Calculated properties

Formula, System, Functional, Remark, Minimum C–C pair distance r_min [angstrom], Shortest C–Si nearest-neighbor distance [angstrom], Shortest C–W nearest-neighbor distance [angstrom], Minimum Si–Si pair distance r_min [angstrom], Shortest Si–W nearest-neighbor distance [angstrom], Minimum W–W pair distance r_min [angstrom]
amorphous W54Si36C10, melt-quenched, DFT-PBEsol, a learned potential made the glass, 2.74, 1.88, 1.96, 2.33, 2.38, 2.52